Simulation summary

omega-phase FeCu2Al7; hybrid DFT (HSE06); computed band gap: 0.0 eV